Li15Si4 (I-43d)
functional: r2SCAN
states at the Fermi level per eV per atom of its element (Si 3p): 1.38

Mg-Ag-In compound Mg7Ag5In (Imm2, orthorhombic)
functional: r2SCAN
states at the Fermi level per eV per atom of its element (Ag 4d): 0.022
states at the Fermi level per eV per atom of its element (In 5s): 0.080
states at the Fermi level per eV per atom of its element (In 5p): 0.43

TiMo2AlC2 MAX phase
functional: r2SCAN
states at the Fermi level per eV per atom of its element (Ti 3d): 0.27
states at the Fermi level per eV per atom of its element (Mo 4d): 1.10
states at the Fermi level per eV per atom of its element (Al 3p): 0.14
states at the Fermi level per eV per atom of its element (C 2p): 0.085

Ca-Pt-In compound Ca3Pt2In3 (P-62m, hexagonal)
functional: r2SCAN
states at the Fermi level per eV per atom of its element (Ca 3d): 0.41
states at the Fermi level per eV per atom of its element (Pt 5d): 0.31
states at the Fermi level per eV per atom of its element (In 5s): 0.044
states at the Fermi level per eV per atom of its element (In 5p): 0.87